Computed values

formula	space group	system	functional	remark	result
Ba2H3NO6	P-62m	+2% uniaxial strain along [0001], other dimensions held	PBEsol	-	orientationally averaged effective hole mass (harmonic average) 1.346 m0; E_strained − E_unstrained 1.009 meV per atom; tension-positive uniaxial stress 1.770 GPa
Cs2FeGaS4	C2	-1.5% biaxial strain in the (001) plane	LDA	doubtful	orientationally averaged effective hole mass (harmonic average) 2.766 m0
HfZrO4	C2/m	-1% biaxial strain in the (010) plane	PBE	-	orientationally averaged effective hole mass (harmonic average) 0.711 m0; E_strained − E_unstrained 2.919 meV per atom; average in-plane stress (tensile positive) -4.148 GPa
MgCdSSe	P3m1	uniaxial strain ∥ [1-100]: +0.5%	r2SCAN	-	orientationally averaged effective hole mass (harmonic average) 0.496 m0
Sc2SeTe2	-	free-standing 2D crystal, uniaxially strained in-plane by +2%, normal to a shortest lattice vector	optB88-vdW	-	orientationally averaged effective hole mass (harmonic average) 0.193 m0; E_strained − E_unstrained 2.702 meV per atom; uniaxial stress as force per unit width (positive for tension) 1.503 N/m
Hf3Zr2S10	-	sheet	r2SCAN	-	orientationally averaged effective hole mass (harmonic average) 0.275 m0
In2Sc5N7	I4/mmm	+2% (110) biaxial strain	r2SCAN	doubtful	orientationally averaged effective hole mass (harmonic average) 0.407 m0
LiAlO2	P41212	+1.6% biaxial strain in the (001) plane, other dimensions held	PBEsol	-	orientationally averaged effective hole mass (harmonic average) 2.578 m0; E_strained − E_unstrained 2.916 meV per atom; average in-plane stress (tensile positive) 3.179 GPa
PbSrCe2O6	R3	-2% (11-20) biaxial strain	PBEsol	-	orientationally averaged effective hole mass (harmonic average) 3.237 m0; E_strained − E_unstrained 6.078 meV per atom; average in-plane stress (tensile positive) -2.850 GPa
W3MoSe7Te	P3m1	-	GFN1-xTB (tight binding)	-	orientationally averaged effective hole mass (harmonic average) 0.851 m0; polycrystalline shear modulus in the Voigt-Reuss-Hill approximation 40.21 GPa; isotropic Young's modulus in the Voigt–Reuss–Hill (VRH) scheme 97.36 GPa; elastic modulus C11 172.1 GPa; elastic modulus C12 16.04 GPa
TlSbO3	R-3	-	PBEsol	-	orientationally averaged effective hole mass (harmonic average) 1.063 m0
Ge4SSe2Te	Pm	uniaxial strain ∥ [010]: -3%	rev-vdW-DF2	-	orientationally averaged effective hole mass (harmonic average) 0.559 m0; E_strained − E_unstrained 3.740 meV per atom; tension-positive uniaxial stress -1.649 GPa
CuPt-ordered AlGaAs2	R3m	uniaxial strain ∥ [0001]: -1.5%	PBE	-	orientationally averaged effective hole mass (harmonic average) 0.147 m0; E_strained − E_unstrained 2.028 meV per atom; tension-positive uniaxial stress -1.840 GPa
CuCs2AsBr6	Fm-3m	-	PBEsol	doubtful: the gap is so narrow that the bands may be inverted	orientationally averaged effective hole mass (harmonic average) 0.345 m0
InCl3	-	sheet	LDA	doubtful	orientationally averaged effective hole mass (harmonic average) 1.366 m0
Ga5P4As	Imm2	-	optB88-vdW	-	orientationally averaged effective hole mass (harmonic average) 0.164 m0
marcasite-type FeSe2	Pnnm	-	PBE	doubtful	orientationally averaged effective hole mass (harmonic average) 0.775 m0
AlGaIn3N5	R3m	-	LDA	-	orientationally averaged effective hole mass (harmonic average) 0.211 m0
CdYCsSe3	Cmcm	-	LDA	-	orientationally averaged effective hole mass (harmonic average) 0.412 m0
titanium orthosilicate	F-43m	-	WC	doubtful	orientationally averaged effective hole mass (harmonic average) 1.597 m0
Ga3In2N5	R3m	-	LDA	-	orientationally averaged effective hole mass (harmonic average) 0.234 m0
Zn3Mg2O5	Cm	-	r2SCAN	doubtful	orientationally averaged effective hole mass (harmonic average) 0.843 m0
AlScZnO4	Imma	-	PBEsol	doubtful	orientationally averaged effective hole mass (harmonic average) 1.192 m0
Sc2InGaO6	R3	-	PW91	-	orientationally averaged effective hole mass (harmonic average) 1.814 m0